{"compound": "orthorhombic ZnSnP14", "space_group": "Pnma", "system": "Se(P) center, Wyckoff 8d, x = 0.14, y = 0.05, z = 0.12", "method": "HSE06", "remark": "further charges may be stable", "transition level above valence band (+1/-1) [eV]": 1.44, "transition level below conduction band (+1/-1) [eV]": 0.45}
{"compound": "tetragonal CdZnSe2", "space_group": "P-4m2", "system": "V(Cd) center", "method": "r²SCAN+rVV10 with HSE06 band edges", "remark": "further charges may be stable", "transition level above valence band (-1/-2) [eV]": 0.88, "transition level below conduction band (-1/-2) [eV]": 0.97}